Simulation summary

* monoclinic V4ZrHf3C6N2 (space group No. 6): HISS+SOC density of states within about 0.4 eV of the Fermi level 0.251 states/eV per atom
* hexagonal Al5Ba4 (space group No. 194), Cs substituting for Ba (CsBa) (10-fold site), 1/16 substitution: DFT (r2SCAN) (remark: doubtful: the cells may be in different spin or electronic states, so their differences needn't come from the stated change) substitution energy 0.6 eV
* trigonal Ga8P5As3 (space group No. 156), Zn substituting for Ga (ZnGa) (site 2 of 8), 1/24 substitution: OFR2 (remark: doubtful: it includes the strain energy of another functional's geometry) substitution energy 0.8 eV
* monoclinic Zn5PdSc2 (space group No. 11), Hf substituting for Sc (HfSc) (10-fold site), 1/8 substitution: DFT (r2SCAN) substitution energy 0.5 eV
* MnRuCoSn (space group F-43m), (110) surface, 8.6 Å film: DFT (PBEsol) density of states within about 0.2 eV of the Fermi level 1.034 states/eV per atom, spin polarisation near the Fermi level 32.21 %, largest spin moment on one atom 3.360 μB
* IrBiSe (space group P213): DFT (PBEsol) energy of formation -0.3 eV per atom
* Nb2Ir2In (space group P4/mbm), (100) surface, 7.7 Å film: DFT (PBEsol) surface energy 2.4 J/m²
* monoclinic ZnIrLaCa (space group No. 5): HSEsol+SOC calculated band gap 0.0 eV
* orthorhombic Sr3BaSb4O14 (space group No. 38): DFT (r2SCAN) density 5.850 g/cm³, mean distance to the nearest neighbour 2.054 Å, lattice constant a 5.740 Å, lattice constant b 3.982 Å, lattice constant c 27.60 Å, mean distance from Sr to its 6 nearest neighbours 2.613 Å
* tetragonal CuAg3La4 (space group No. 123), Zn substituting for Ag (ZnAg) (8-fold site), 1/12 substitution: DFT (r2SCAN) density of states within about 0.4 eV of the Fermi level 0.960 states/eV per atom
* La2SbSe (space group R-3m), (11-20) surface, 11.1 Å film: DFT (r2SCAN) work function 2.8 eV
* orthorhombic ZnSr2O3 (space group No. 62), S substituting for O (SO) (site 1 of 3), 1/24 substitution: DFT (r2SCAN) lattice constant a 7.274 Å, lattice constant b 3.523 Å, lattice constant c 14.00 Å, mean distance from the doped site to its 2 nearest neighbours 2.266 Å, change in volume per atom 2.400 %